Computed values

LDA gives the (101) surface of NaAlH4 (I41/a) (9.0 Å film) an E_vac − E_CBM of 1.55 eV.
r2SCAN gives neutral interstitial S in Ga2SSe2 (I41md) (50 atoms/cell) a maximum change in position of a host atom of 1.016 Å.
PBEsol gives a neutral Al vacancy (site 2 of 2) in Sc12GaAl3 (P4/mmm) (32-atom cell) a D(E) averaged from about 0.4 eV below to about 0.4 eV above E_F of 1.447 states/eV per atom.
r2SCAN predicts that CaMgAg5(100) surface (I-4m2) (7.1 Å thin film) has an average nearest-neighbor distance of 2.788 Å, a film thickness (nucleus to nucleus) of 6.119 Å and a smallest interatomic separation of 2.696 Å.